Simulation summary

crystal  space group  case  theory  remark  result  experiment
IrSbP  P21/c  +1.6% biaxial strain in the (001) plane  SevenNet-0 (machine-learned potential)  -  volume per atom 19.4 Å^3/atom  -
FeRh2In  P4/mmm  spins up-up-down  DFT-PBEsol  -  net spin moment 0.36 μB/atom  -
B2Ga2N3P  P3m1  -  DFT (r2SCAN)  -  N(E) within ~0.2 eV of EF 0.129 states/eV per atom  -
keatite (O2Si)  -  +1.2% [001]/[110] shear strain  DFT-PBEsol  -  average nearest-neighbor distance ⟨dNN⟩ 1.616 Å; min. Si–1NN distance 1.612 Å; longest Si–neighbour distance in the first coordination sphere 1.626 Å  -
NiPdSi4Ta2  Pm  -  hybrid DFT (HSE06)  doubtful: it includes the strain energy of another functional's geometry  ΔHf -0.39 eV/atom  -
Mn3NbZn8  P3m1  pressure: 5 GPa  DFT-PBEsol  -  net spin moment 0.62 μB/atom  -
Ti3CrGe4  R-3m  -  SCAN+rVV10  -  net spin moment 0.29 μB/atom  -
ILaO4Y2  P4/mmm  -  BEEF-vdW  -  computed energy band gap 2.30 eV  -
GaSnTi4  P-6m2  -  DFT (r2SCAN)  -  ΔHf -0.40 eV/atom  -
orthorhombic MnCoSi  Pnma  -1% uniaxial strain along [010]  DFT-PBEsol  -  N(E) within ~0.4 eV of EF 0.738 states/eV per atom; degree of spin polarisation around EF -18.12 %; largest atomic spin magnetic moment 2.716 μB; strain energy Es 0.778 meV per atom; uniaxial stress (+ tensile, − compressive) -1.862 GPa  unstrained MnCoSi (TiNiSi type, Pnma): ordered moment 2.6 μB (for Mn)
Ca2Cu2O2S2Zn  I4/mmm  -  DFT-PBEsol  -  volume per atom 14.2 Å^3/atom  -
Ni2TaZn  P4/mmm  -  HSEsol  -  lowest q = 0 optical phonon frequency ν_opt (minus sign if imaginary) 128.1 cm^-1  -
As2Ga3Sb  P-3m1  at the lattice parameters of In3As2Sb  hybrid DFT (HSE06)  -  N(E) within ~0.2 eV of EF 0.442 states/eV per atom  -
BaLa2Ir  R-3m  +0.5% biaxial strain in the (0001) plane  PET-OMat-S (machine-learned potential)  -  volume per atom 41.4 Å^3/atom  -
Sn3Si2GeN8  Cm  at 5 GPa  DFT (r2SCAN)  -  lowest q = 0 optical phonon frequency ν_opt (minus sign if imaginary) 107.1 cm^-1; mean high-frequency relative permittivity 6.197; n_avg (long-wavelength limit, mean over directions) 2.489  -
Br4HgLi2  Ama2  -  HISS  doubtful: it includes the strain energy of another functional's geometry  E − E(I-42m ordering) 17.45 meV per atom  -
AlCoNbRu  Pmmm  -  DFT-PBEsol  -  density ρ 8.525 g/cm^3; average nearest-neighbor distance ⟨dNN⟩ 2.603 Å; cell parameter a 3.063 Å; b-axis lattice constant 4.210 Å; unit-cell parameter c 4.228 Å; ⟨d⟩ from the Nb site to its 8 NNs 2.607 Å  -
HfSe4Zr  P2/m  -  r²SCAN+rVV10  -  volume per atom 25.5 Å^3/atom  -
Bi2K2Rb2Zn  R-3m  -  N12  -  volume per atom 47.9 Å^3/atom  -
Pd5Ru  C2/m  +1.6% strain along the [100] axis, no transverse cell relaxation  SOGGA  -  N(E) within ~0.2 eV of EF 1.614 states/eV per atom; strain energy Es 4.008 meV per atom; uniaxial stress (+ tensile, − compressive) 5.604 GPa  -
Al2AsIn3P4  R3m  -  GFN1-xTB (tight binding)  without LO-TO splitting  highest optical phonon frequency at Γ 389 cm^-1  -
Al3Ni  Pmmm  biaxial ε∥ = +1.6%, (001) plane  DFT (r2SCAN)  without LO-TO splitting  highest optical phonon frequency at Γ 419 cm^-1  -
Cd4La3YPd8  R-3m  -  DFT-PBEsol  -  N(E) within ~0.4 eV of EF 0.485 states/eV per atom  -
CaFeOsP2  I-4m2  -  DFT (LDA)  -  volume per atom 14.6 Å^3/atom  -